Computed values

compound & case & functional & remark & result \\
\hline
amorphous SiO2 film surface with an areal OH density of 4.1/nm² & reaction O-H* + Hf(MeCp)2Me(OMe) → O-Hf(MeCp)2Me* + MeOH (Hf(MeCp)2Me(OMe) = methoxo(methyl)bis(methylcyclopentadienyl)hafnium) at a full inhibitor layer of butylphosphonic acid (bound by BuPO3H2 + OH* → PC4H10O3* + H2O; 3.4 per nm²), slab cell with a surface area of 1.45 nm² & rev-vdW-DF2//r2SCAN+rVV10 & not checked against measurements; one patch of a glass that a learned potential made; the separated products may be too high; the slab has a lower form & ΔE, separated reactants → separated products 2.50 eV \\
W(110) (clean surface) & reaction [S]* + Hf(NMe2)4 → NMe2* + [S]Hf(NMe2)3* (Hf(NMe2)4 = tetrakis(dimethylamido)hafnium) at a full inhibitor layer of benzenethiol (bound by PhSH → C6H5* + S* + ½ H2; 2.0 per nm²), slab cell with a surface area of 1.48 nm² & rev-vdW-DF2//r2SCAN+rVV10 & not checked against measurements & ΔE_rxn (separated reactants → adsorbed products) -0.19 eV; ΔE, separated reactants → separated products 3.16 eV \\